Formula & Symmetry & measured & Theory & Remark & net magnetic moment μ [μB per atom] \\
\hline
Sr3ScRhO6 & R-3c & - & DFT (LDA) & - & 0.00 \\
Cs₇Li₂O₈P₂ & P-1, No. 2 & - & DFT (PBE) & - & 0.00 \\
BNi₃ & Pnma, No. 62 & - & DFT (r2SCAN) & - & 0.00 \\
Cu₃PaTe₄ & P-43m, No. 215 & - & r2SCAN+rVV10 & - & 0.00 \\
KScCl2F2 & P4/mmm & - & DFT (r2SCAN) & - & 0.00 \\
CaLa2Pt2 & Cmmm & - & r2SCAN+rVV10 & - & 0.00 \\
Gd3Sc3IrPd2 & P-62m & - & DFT (PBE) & - & 2.56 \\
AlNd₃O₁₂Ti₃ & P1, No. 1 & - & DFT (r2SCAN) & 4f moments left out & 0.00 \\
Ga₂LiO₆Ta & R3, No. 146 & - & DFT (r2SCAN) & - & 0.00 \\
IrLaSn & P-62m, No. 189 & - & DFT (r2SCAN) & - & 0.00 \\
S₄Sn₃Sr & P2₁, No. 4 & - & r2SCAN+rVV10 & - & 0.00 \\
Ba2EuAu2 & P-3m1 & - & DFT (PBE) & - & 1.43 \\
full-Heusler Co₂HfSn & - & saturation moment per atom = 0.393 μB (Heusler) & DFT (r2SCAN) & - & 0.50 \\
Ca₂Cl₂O₅Ti₂ & I4/mmm, No. 139 & - & rev-vdW-DF2 & - & 0.00 \\
Mg2GaB3 & P-3m1 & - & DFT (r2SCAN) & - & 0.00 \\
Be4WO7 & P63mc & - & DFT (r2SCAN) & - & 0.00 \\